Calculated properties

Crystal & System & Theory & Shortest bond length Rh-Rh [Å] & Longest bond length Rh-Rh [Å] & Bond length Rh-Cl (to the adsorbate) [Å] \\
\hline
bare Rh(111) & surface Rh atom (bonded to 9 Rh, and to Cl of the adsorbate; 0.1 Å above the adsorbate-free surface's top heavy atom; one of 4 alike) beside intact adsorbed TaCl5, coverage 1.01 per nm² & r²SCAN+rVV10 & 2.65 & 2.73 & 2.52 \\